Calculated properties

DFT (LDA) predicts that orthorhombic Co-Cu compound Co3Cu2 [Immm] (-1.6% uniaxial deformation along [100]) has a longest Cu–X distance (X = first-shell neighbor) of 2.471 Å and a mean lateral strain ε_lat of 0.524 %.
DFT (PBEsol) predicts that CuGaPCl [I212121] has a longest Cu–X distance (X = first-shell neighbor) of 2.200 Å.
DFT (PBEsol) gives orthorhombic Co-Cu compound CoCu3 [Cmmm] ((001) in-plane biaxial strain of +1.5%) a longest Cu–X distance (X = first-shell neighbor) of 2.559 Å and a (001) out-of-plane strain of -0.945 %.
DFT (PBEsol) predicts that Pd2Au3Cu2Si3 [P2/m] (-0.8% uniaxial strain along [010]) has a longest Cu–X distance (X = first-shell neighbor) of 2.814 Å and a mean lateral strain ε_lat of 0.341 %.